Computed values

[PBEsol] tetragonal CaTiO3 in I4/mcm: ΔE_f = -3.24 eV atom⁻¹ [expt.: CaTiO3 (Pnma): formation enthalpy = -1660.6 kJ/mol (298 K)]
[PET-OMat-S (machine-learned potential)] ScZrS in P4/nmm, Mo replacing Sc, substituted fraction x = 1/8: energy of substitution = 3.03 eV
[r2SCAN] NiZnAs(001) in P4/nmm, 22.1 Å thick: density of states within about 0.2 eV of the Fermi energy = 0.507 states/eV per atom
[r2SCAN] WMoVSe6, two-dimensional (2D) nanosheet: unit cell dimension a = 3.319 Å, unit-cell edge length b = 17.32 Å, thickness t measured between outermost atomic centres = 3.383 Å
[r2SCAN+SOC] Y5Ir4In(110) in P4/mmm, 7.1 Å thick (remark: doubtful): density of states within about 0.2 eV of the Fermi energy = 0.521 states/eV per atom
[HSE06] TiCu2Ag2Al in Amm2 (remark: doubtful: it includes the strain energy of another functional's geometry): ΔE_f = -0.06 eV atom⁻¹
[HSE06] Ba4Zn2Bi3Sb in Cm: mass per unit volume = 6.233 g/cm3, average nearest-neighbor distance ⟨d_NN⟩ = 3.118 Å, unit cell dimension a = 18.20 Å, unit-cell edge length b = 4.868 Å, length of lattice vector c = 8.592 Å, interaxial angle β in the conventional cell = 90.16 degrees
[r2SCAN+SOC] CaAu4Al8Si in P4mm: density of states within about 0.4 eV of the Fermi energy = 0.250 states/eV per atom
[HSE06] Ti2W2AlC3 in P63mc: density of states within about 0.4 eV of the Fermi energy = 0.211 states/eV per atom, VRH shear modulus G = 180.1 GPa, aggregate Young's modulus Y (VRH) = 434.2 GPa, elastic modulus C11 = 506.9 GPa, elastic modulus C12 = 126.5 GPa, elastic modulus C13 = 136.7 GPa
[MACE-MPA-0 (machine-learned potential)] Fe2Hf3Si4 in C2/m, neutral Fe-on-Si antisite (next to 1 Fe and 2 Si), 36-atom cell, from the pure elements: defect formation energy = 0.73 eV
[rev-vdW-DF2] BaTl2S2 in R-3m: calculated electronic band gap = 1.64 eV
[r2SCAN] GaAlPSb in P3m1, neutral Al-on-Ga antisite defect (site 3 of 3), 48-site supercell: mean radial shift ⟨Δr⟩ of the defect's first neighbours (negative if inward) = 0.006 Å, largest displacement of a host atom = 0.021 Å
[r2SCAN+SOC] Zr5AlSb3 in P6_3/mcm, Si replacing Al, substituted fraction x = 1/4 (remark: doubtful: it includes the strain energy of another functional's geometry): energy of substitution = -0.92 eV
[HSE06+D3(BJ)] ScSCl in Pmmn: calculated widest gap in the density of states around E_F = 3.072 eV, calculated gap between the highest occupied and lowest unoccupied levels = 3.072 eV
[SevenNet-l3i5 (machine-learned potential)] Ta2CrS6 in P-31m (remark: doubtful: it includes the strain energy of another functional's geometry): ΔE_f = -0.90 eV atom⁻¹
[r2SCAN] SrMgAg5(100) in I-4m2, 3.6 Å thick: calculated electronic band gap = 0.00 eV
[LDA] ordered Hg0.5Zn0.5S(010) in Pna2_1, 4.0 Å thick (remark: doubtful: it includes the strain energy of another functional's geometry): γ_surf = 0.45 J/m²
[PBEsol] Sr2TcO4, slab model of the (001) surface, thickness ≈ 13 Å, Ca substituted for the outermost Sr: density of states within about 0.2 eV of the Fermi energy = 0.376 states/eV per atom
[LDA] Ag4Sn3Se8 in R-3m, neutral Ag-on-Sn antisite defect, 30-atom supercell, elemental reference states (remark: doubtful: it includes the strain energy of another functional's geometry): defect formation energy = 1.04 eV
[r2SCAN] TiHfCN in P4/mmm, (110) surface, 4.4 Å film: E_vac − E_F = 2.75 eV
[SevenNet-l3i5 (machine-learned potential)] MoMnIrSi in F-43m: aggregate compressional wave velocity V_P = 5.100 km s⁻¹, speed of sound (shear waves, polycrystal) = 2.279 km s⁻¹, elastic Debye temperature θ_D = 322.6 K
[vdW-DF3-opt2] VMoRu6 in Amm2: density of states within about 0.4 eV of the Fermi energy = 1.120 states/eV per atom
[PBEsol] SrInAlS4 in P4/nbm: bulk modulus = 37 GPa
[SevenNet-l3i5 (machine-learned potential)] LaNiRuGe2 in I-4m2 (remark: without LO-TO splitting): highest optical phonon frequency at Γ = 256 cm-1